DFT results

| compound | symmetry | functional | formation energy [eV/atom] |
|---|---|---|---|
| In2PSb | C2/m | r2SCAN | -0.06 |